LaNiSn (Pnma)
functional: r2SCAN meta-GGA
net magnetization: 0.0 μB/atom

alpha-P3N5 (C2/c)
functional: r2SCAN meta-GGA
net magnetization: 0.0 μB/atom

NaRuO4 (I41/a)
functional: r2SCAN+rVV10
net magnetization: 0.0 μB/atom

In3AsSe2Br2 (Imm2)
functional: r2SCAN+rVV10
net magnetization: 0.0 μB/atom

Cd2ZnTe3 (Cc)
functional: r2SCAN+rVV10
net magnetization: 0.0 μB/atom

LaAsS (Pnma)
functional: r2SCAN+D4
net magnetization: 0.0 μB/atom

Al4P2S3 (Cc)
functional: r2SCAN meta-GGA
net magnetization: 0.0 μB/atom

Li19Nb3Ru2Te6 (P4mm)
functional: DFT (PBEsol)
net magnetization: 0.0 μB/atom